When Au on Si's site in 4H-SiC (space group P63mc) (on the 2b site with 4 C neighbours at a mean 1.89 Å) is calculated with r²SCAN with HSE06 band edges (remark: such peaks were too low in GaN), the emission peak if radiative (hole capture at charge -1) is 1.52 eV.

When the point defect N(O) in HfO2 (space group Pca2_1, #29) (on the 4a site with 3 Hf + 1 O neighbours at a mean 2.21 Å) is calculated with r²SCAN with HSE06 band edges (remark: such peaks were too low in GaN; this method missed its lab check on levels), the emission peak if radiative (electron capture at charge 0) is 2.69 eV.